First-principles data

* Pb2AlTaO6 (Fm-3m): SevenNet-l3i5 (machine-learned potential) (remark: without LO-TO splitting) highest-frequency Γ mode without LO–TO splitting 803 cm⁻¹